Computed values

| Crystal | Space group | Case | Theory | Atomic volume [Å³ per atom] |
|---|---|---|---|---|
| Cs2Cd2Te2S | C2/m | - | r2SCAN+rVV10 | 37 |
| Co3Rh | C2/m, #12 | no spin | r²SCAN | 11 |